We ran DD-RSH-CAM on a sodium atom occupying a scandium lattice site in Al<sub>7</sub>ScN<sub>8</sub> (Cm, #8) (alloy with ordered site occupancies) and found that its shortest Na–N bond length, q = +1 is 2.18 Å, its Na off-site displacement, q = +1 is 0.06 Å, its shortest Na–N bond length, q = 0 is 2.14 Å and its Na off-site displacement, q = 0 is 0.07 Å.
When Na on In's site in InAl7N8 (Cm) (an ordered alloy) is calculated with DD-RSH-CAM, the shortest Na–N bond length, q = +1 is 2.18 Å, the Na off-site displacement, q = +1 is 0.09 Å, the shortest Na–N bond length, q = 0 is 2.14 Å and the Na off-site displacement, q = 0 is 0.07 Å.